Computed values

rev-vdW-DF2 predicts that the band of the antisymmetric Ge-H stretch of GeH2 bonded to two Ge (2 modes per cell) at the reacting site before the step H* + H* → H2(g) (with both atoms from the first of two neighbouring top atoms that aren't dimerised (GeH-H and GeH-H); each site atom also has an outer H) on H/Ge(001)-(2×1) (2.6 nm² cell) (remark: not checked against measurements) has an integrated IR absorption intensity per cell, polarised along the surface normal of 13 km/mol.
DD-PBE0 on HSE06 geometries predicts that a titanium substitutional on magnesium next to a nitrogen substitutional on oxygen in magnesia (charge -1, spin 1, about C2 symmetry, nucleus: O with 6 Mg at 2.09 to 2.12 Å, 4.71 Å from the atom with the most spin, mean of 4 alike) has an isotropic ¹⁷O HFCC of -0.35 MHz, an electron–nuclear dipolar coupling constant T for ¹⁷O (A∥ = A_iso + 2T) of -0.12 MHz, a nuclear quadrupole coupling constant of ¹⁷O of 0.12 MHz and a Voronoi spin population of the atom of 0.001 electrons.
transition-state theory with Eckart tunneling on ωB97M-V//ωB97X-D3(BJ) gives the gas-phase protolysis Pt(CH3)3Cp + CH3CH2OH → Pt(CH3CH2O)(CH3)2Cp + CH4 (remark: this method missed its lab check on rates) a log10(k_∞/cm³ molecule⁻¹ s⁻¹) at 100 °C of -40.4, a log10(k_∞/cm³ molecule⁻¹ s⁻¹) at 200 °C of -35.2, a log10(k_∞/cm³ molecule⁻¹ s⁻¹) at 300 °C of -31.7 and a log10(k_∞/cm³ molecule⁻¹ s⁻¹) at 400 °C of -29.2.
GGA-PBEsol gives trimolybdenum silicide (space group Pm-3n) (Cr3Si-type structure, in tension along [100], other stresses relaxed) (remark: past the first instability in r2SCAN) a true stress σ at a tensile strain of 20% of 38.8 GPa, a true stress σ at a tensile strain of 22.5% of 39.8 GPa, a true stress σ at a tensile strain of 25% of 40.4 GPa, a true stress σ at a tensile strain of 27.5% of 40.8 GPa, a true stress σ at a tensile strain of 30% of 41.0 GPa and a true stress σ at a tensile strain of 32.5% of 41.1 GPa.
GGA-PBEsol gives the band of the symmetric Mo-O stretch of O bonded to Mo (one mode per cell) at the reacting site after the step O-H* + MoO2Cl2 → O-MoO2Cl* + HCl on GaAs(110), with one OH on each top Ga and one H on each top As (1.4 nm² cell) (remark: the product may have lower forms) an average length of the bonds undergoing the stretching vibration of 1.709 Å.
r2SCAN on HSE06 geometries predicts that a magnesium substitutional on aluminum next to a hafnium substitutional on aluminum in α-aluminium oxide (charge +1, spin 1/2, about C1 symmetry, nucleus: O with 3 Al at 1.86 to 1.95 Å and 1 Mg at 2.10 Å, 2.71 Å from the atom with the most spin) has a nuclear quadrupole coupling constant of ¹⁷O of 2.86 MHz and a Voronoi spin population of the atom of 0.028 electrons.
harmonic transition-state theory on r2SCAN+rVV10//rev-vdW-DF2 gives bond scission in adsorbed Ti(CH3)Cl3 yielding Ti(CH2)Cl3* + H* on the Si/Ti-terminated (131) plane of the C54 polymorph of TiSi2 (Miller indices for a < b < c) (remark: the same calculation in rev-vdW-DF2 missed its lab check on barriers; a lower path, on which other bonds change too, may exist; it probably has a faster way to split) a log10 k_fwd (s⁻¹) at 200 °C of 0.3, a log10 k_fwd (s⁻¹) at 300 °C of 2.6, a log10 k_fwd (s⁻¹) at 400 °C of 4.2, a log10 k_b (s⁻¹ per site, unit coverages) at 300 °C of -1.5 and a log10 γ at 300 °C, γ = reaction probability per gas-surface collision of 0.0.
r2SCAN+rVV10 predicts that a gain peak (mostly the C-O stretch of O bonded to C and Rh) in the infrared difference spectrum (after less before, reacting groups only, field normal to the surface, 20 cm-1 line width) of the step CoCp(CO)2 → Co(C5H5)(CO)* + CO* on bare rhodium (111) substrate (1.0 nm² cell) (remark: such values missed their lab check in r2SCAN+rVV10; the product may have lower forms) has an ω_harm of 1485 1/cm.
PBEsol on r2SCAN geometries predicts that Al on Zr's site (2.8 Å into the orthorhombic Hf0.5Zr0.5O2 from the electrode's outer plane that the polarization points towards; nearest its centre are Al at 0.0 Å, O at 1.8 Å and O at 1.9 Å) in a stack of orthorhombic Hf0.5Zr0.5O2 between TiN(111) electrodes (remark: atoms' shifts narrowly missed their lab check; one small model of the interface; the stack's own moments are left out) has a defect-induced ΔE_B(Hf 4f) (initial state, one atom 3.5 Å from the defect center, higher of 2 distinct values there) of -0.07 eV, a defect-induced initial-state Zr 3d CLS of a single atom at 3.7 Å from the centre of the defect of -0.15 eV, a defect-induced initial-state Zr 3d CLS of a single atom at 3.8 Å from the centre of the defect of -0.15 eV and a defect-induced initial-state O 1s CLS of a single atom at 3.8 Å from the centre of the defect of -0.02 eV.
transition-state theory on ωB97M-V//r2SCAN+rVV10 predicts that the ligand transfer F* + BCl3 → Cl* + BFCl2, which hands Cl to a top Cd atom (originally bonded to 7 F) on CdF2(111) (1.50 nm² cell) (remark: r2SCAN+rVV10 missed its lab check on barriers; a barrierless path may exist; the saddle may be that of another motion) has a log10 of the rate constant (s⁻¹) from the adsorbed state at 150 °C of 10.6, a log10 of the rate constant (s⁻¹) from the adsorbed state at 250 °C of 11.0 and a log10 of the rate constant (s⁻¹) from the adsorbed state at 350 °C of 11.3.
binary-encounter-Bethe (BEB) theory on G0W0 levels//ωB97X-D3(BJ) gives gaseous InBr (name: indium monobromide) (remark: not checked against measurements) a σ_ion (total, electron impact, 10 eV) of 0.169 Å², a σ_ion (total, electron impact, 12 eV) of 1.28 Å², a σ_ion (total, electron impact, 15 eV) of 3.01 Å², a σ_ion (total, electron impact, 20 eV) of 5.18 Å², a σ_ion (total, electron impact, 30 eV) of 7.56 Å² and a σ_ion (total, electron impact, 50 eV) of 9.15 Å².
ωB97M-V/SMD//B3LYP-D4 predicts that the initial intermediate of acidic (H3O⁺) hydrolysis of the Si-N bond in the silicon nitride cluster SiF3-NHSiH3 in water (1 further explicit water, etchant at 1 mol/L, associative path; at this point: adduct) has a Si(central)–N(leaving) Wiberg index of 0.50, an IAO charge on the central Si atom of 2.05 e, an IAO partial charge of the leaving nitrogen atom of -0.94 e and a Si-O Wiberg bond order (new bond) of 0.50.
GGA-PBEsol predicts that the band of the bend of OH bonded to two Hf (mixed with the antisymmetric Hf-O stretch of OH bonded to two Hf; the 3rd highest in wavenumber of 4 such; one mode per cell) at the reacting site after the step O-H* + HfCl4 → O-HfCl3* + HCl on amorphous HfO2 slab bearing 6.7 OH per square nanometer of surface (1.2 nm² cell) (remark: not checked against measurements; one small patch, and a learned potential made the glass; the product may have lower forms; rough, from few k-points) has an I_IR per cell (in-plane, x + y) of 43 km/mol.
r²SCAN predicts that an In atom (bonded to 6 O; 3.69 Å from the defect) at an O vacancy (charge +2; the missing O was bonded to 1 In, 2 Ga and 1 Zn; nearest metals Ga at 1.9 Å, Zn at 2.2 Å, In at 2.3 Å, Ga at 2.4 Å and Ga at 3.5 Å) in amorphous In-Ga-Zn oxide (In:Ga:Zn = 1:4:1) (remark: such values missed their lab check, which had only other elements; a learned potential made the glass; includes a lasting rearrangement of the glass; the sign means little, as η is near 1) has a ¹¹⁵In NMR quadrupolar coupling parameter C_Q of 229 MHz and a quadrupolar asymmetry of 0.95.
DD-r2SCAN predicts that vanadium at an interstitial site next to a substitutional gold impurity in silicon (in its lowest form at each charge) (remark: the spin is unsure) has a lowest principal elastic dipole moment at charge 0 (positive sign: defect expands the lattice) of 2.9 eV, a middle principal value of the elastic dipole tensor P_ij at q = 0 (positive = expands the crystal) of 5.4 eV and a largest eigenvalue of the defect force-dipole tensor at charge 0 (positive when the defect expands the lattice) of 8.9 eV.
r2SCAN+rVV10 + harmonic transition-state theory on rescaled r2SCAN geometries and vibrations gives interstitial fluorine (F(i)) diffusion in tantalum diboride (space group P6/mmm) (in the fastest direction, within the (001) plane) (remark: not checked against measurements; the real crystal is probably full of vacancies, unlike this ideal one; most of the impurity would be trapped at vacancies, so a measured diffusivity would be lower) a log10 of the diffusion coefficient in m²/s at 100 °C of -11.8, a log10 of the diffusion coefficient in m²/s at 400 °C of -9.7, a log10 of the diffusion coefficient in m²/s at 800 °C of -8.6, an effective activation energy of diffusivity, −k_B d(ln D)/d(1/T), at 400 °C of 0.36 eV and a common logarithm of the diffusion frequency factor D₀ in m²/s at 400 °C of -6.9.
RPBE predicts that Pd/Ti(0001) (single adatom) (unreacted with the surface) (remark: the same calculation in r2SCAN+rVV10 missed its lab check; the slab's magnetism may be an artefact) has an E_b = E_slab + E_atom − E_slab+atom of 4.23 eV.
GGA-PBEsol gives a single Co adatom at an A step (with a square microfacet) of Ru(0001) (remark: the same calculation in r2SCAN+rVV10 missed its lab check on metal adatoms) an E_ads(step foot) relative to the gas-phase atom (negative = exothermic) of -5.707 eV.
r²SCAN predicts that a carbon interstitial next to a substitutional tin impurity in carbon (space group Fd-3m) (charge -2, Cs symmetry, local vibrational mode: the 3rd highest of 6 found about its light atoms, mostly of atoms other than the defect's C) (remark: the defect has a further local mode, which wasn't calculated) has a ¹²C→¹³C isotope shift of the harmonic frequency for one C atom 1.38 Å from the defect's C of -25.2 1/cm.
r²SCAN predicts that an O atom (bonded to 3 Zn; to 4 Zn without the defect; 3.51 Å from the defect) at interstitial H (charge +1; as a hydroxyl; nearest metals Zn at 2.3 Å, Zn at 2.4 Å, In at 2.7 Å, Zn at 2.9 Å and Zn at 3.2 Å) in In-Zn-O in the amorphous phase (In:Zn at. ratio 1:3) (remark: not checked against measurements; a learned potential made the glass; includes a lasting rearrangement of the glass; without the cell's charged background, about 0.2 eV higher per unit of positive charge; with the core hole its sign may differ) has an initial-state O 1s core-level binding energy shift relative to the O average in the defect-free film of -0.31 eV and an initial-state O 1s core-level binding energy shift relative to the same atom in the defect-free structure of -0.06 eV.
r2SCAN-D4/SMD//B3LYP-D4 predicts that the aqueous In(OH)2(H2O)-PH2 + HF reaction (In–P cleavage, InP cluster model) (6 further explicit waters, etchant at 1 mol/L, a path on which the metal first binds the new group) (remark: this method missed its lab check; the metal has fewer neighbors than in many solids, so may react far more easily than its film; the metal may hold too few waters; ωB97M-V's barriers on metals are below measured ones) has a Δ‡G at 25 °C (greatest increase from the reactants or any preceding local minimum, counting those off the path) of 77.3 kJ mol⁻¹ and a base-10 logarithm of the per-bond Eyring rate in s⁻¹ at 25 °C and an etchant concentration of 1 mol L⁻¹ of -0.8.
HISS gives an indium vacancy next to a silicon substitutional on gallium in IGZO (space group P2/m) (with its cations ordered, on the In site with 6 O neighbours at a mean 2.19 Å, net spin 2 μB at charge +2 and 1 μB at charge +1) (remark: the same atoms are lower as another defect; such values missed their lab check) a lattice relaxation energy in charge state +2, starting from the relaxed structure of charge state +1 of 1.28 eV, a S (q = +2, from the q = +1 geometry) of 40, an effective harmonic phonon energy of the q = +2 potential energy curve in the +2/+1 configuration coordinate diagram of 28 meV, a lattice relaxation energy in charge state +1, starting from the relaxed structure of charge state +2 of 1.37 eV, a S (q = +1, from the q = +2 geometry) of 38 and an effective harmonic phonon energy of the q = +1 potential energy curve in the +2/+1 configuration coordinate diagram of 33 meV.
HSE gives an arsenic substitutional on gallium in gallium(III) phosphide (charge -1, spin 1/2, about C3v symmetry, nucleus: P with 3 Ga at 2.32 Å, 3.17 Å from the atom with the most spin) (remark: the isotropic part lacks core polarization) an isotropic ³¹P hyperfine coupling constant of 110 MHz and a ³¹P anisotropic hyperfine coupling constant b (A∥ = a + 2b) of 5.93 MHz.
RPBE//r2SCAN+rVV10 gives the reaction Ta(NMe2)5 → Ta(NMe2)4* + NMe2* (dissociative adsorption) on bare Pt(111) (1.07 nm² cell) (remark: not checked against measurements; a structure isn't fully relaxed; its electronic state is in doubt) an energy change from the separated reactants to the product, at the best site located of 1.60 eV.
DD-PBE0 on HSE06 geometries gives a vanadium substitutional on zirconium in monoclinic zirconium oxide (charge -2, spin 3/2, about C1 symmetry, nucleus: O with 3 Zr at 2.08 to 2.15 Å, 2.71 Å from the atom with the most spin) an isotropic ¹⁷O HFCC of -7.00 MHz, an electron–nuclear dipolar coupling constant T for ¹⁷O (A∥ = A_iso + 2T) of -1.00 MHz, a nuclear quadrupole coupling constant of ¹⁷O of 1.80 MHz and a Voronoi spin population of the atom of 0.028 electrons.
transition-state theory on r2SCAN+rVV10 predicts that the reaction Si-CH3 + H2S → Si-SH + CH4 of one molecule with one Si-CH3 bond in porous methylated silica glass (SiCOH) containing two CH3 groups per three Si (modeled by Si27C18O45H54) (at one 1.84 Å bond picked for a low product, with the attacked Si bonded to 3 O and 1 C, and the leaving C to 3 H and 1 Si at angles of 109°, 111° and 113° to the bond) (remark: not checked against measurements; the glass is a bond-switching model; no tunnelling or back reaction) has a log10 of the attempt frequency in s⁻¹ at 25 °C, including the zero-point energy factor of 12.9, a base-10 logarithm of the unimolecular rate constant in s⁻¹ for reaction of the pre-reactive complex at 400 °C of -9.2, a log10 of the rate in s⁻¹, normalized per bond, at the equilibrium gas loading for 1 bar and 400 °C of -13.7, a log10 of the attempt frequency in s⁻¹ at 400 °C, including the zero-point energy factor of 12.4, a base-10 logarithm of the unimolecular rate constant in s⁻¹ for reaction of the pre-reactive complex at 900 °C of -0.1 and a log10 of the rate in s⁻¹, normalized per bond, at the equilibrium gas loading for 1 bar and 900 °C of -5.3.
r²SCAN predicts that a manganese substitutional on gallium next to a calcium substitutional on gallium in gallium(III) nitride (net spin 2 μB at charge +1 and 3 μB at charge 0) (remark: such values missed their lab check) has an emission FWHM at 0 K for electron capture in charge state +1 of 0.47 eV.
rev-vdW-DF2 gives the surface reaction HCOOH(ads) → HCOO(ads) + H(ads) on Ir(111) precovered with 1.9 ethylcyclopentadienyl groups per nm² (1.61 nm² cell) a d_TS(O-H), breaking bond of 1.29 Å, a modulus of the imaginary harmonic frequency of the transition structure on a rigid slab of 872 1/cm, a net atomic Bader charges summed over the adsorbate in the transition state of -0.27 e and a ZPE correction to E_a,fwd of -0.16 eV.
r2SCAN-D4//ωB97X-D3(BJ) gives the gas-phase dissociative ionization e⁻ + Ni(Me-amd)2 → Ni(Me-amd)⁺ + Me-amd + 2 e⁻ (Me-amd: N,N'-dimethylacetamidinato) (remark: not checked against measurements) a thermodynamic threshold (T = 0 K) of 9.92 eV.
r²SCAN gives a Si vacancy with added 2 H near the interface of pseudomorphic Si0.75Ge0.25 on Si(001) (3.4 Å into the Si0.75Ge0.25 from interface 1) (remark: one site in one model; not checked against measurements) an E_b relative to 2 free H atoms (positive if bound), at fixed charge q = -2 of 5.08 eV, an E_b relative to 2 isolated H atoms (E_b > 0 if bound), E_F at midgap of Si0.75Ge0.25 of 5.80 eV and a binding energy w.r.t. 2 gas-phase H atoms (positive when bound), Fermi level at the conduction band edge of Si0.75Ge0.25 of 5.32 eV.
HSE06 band edges on the r2SCAN+rVV10 line-up gives ferroelectric t-PbZr0.5Ti0.5O3(001) (P4mm) between (001)-oriented iridium plates with no voltage across them (17 cation planes thick, ending in PbO, ordered alloy, fcc Ir strained to fit the film, abrupt single-domain model) (remark: this method missed its lab check) a Φ_n (P pointing away from the interface) of 1.67 eV, a Φ_n (P pointing toward the interface) of 1.78 eV, an E_F − E_V at the interface that the polarisation points away from of 1.86 eV and a hole Schottky barrier height with polarization pointing toward the interface of 1.75 eV.
GGA-PBEsol gives an ordered substitutional alloy with Ge occupying 1/8 of the In sites in indium(III) phosphide (space group F-43m) (neutral In7GeP8 cell of symmetry F-43m, in tension along [111], other stresses relaxed) (remark: not checked against measurements; earlier instabilities weren't tested) a theoretical tensile strength, taken at the first true-stress peak of 11.8 GPa, a nominal tensile strain at the stress maximum of 18.5 % and an ideal tensile strength change (σ_alloy − σ_host)/σ_host of -6.1 %.